DFT results

[DD-r2SCANH with spin-orbit coupling] La₃GaSe₆ (Cmc2₁): computed bandgap energy = 2.88 eV
[DFT-r2SCAN] Ag₂MgSnSe₄ (P4̄2m): modulus of rigidity (G) = 13 GPa, Young modulus = 36 GPa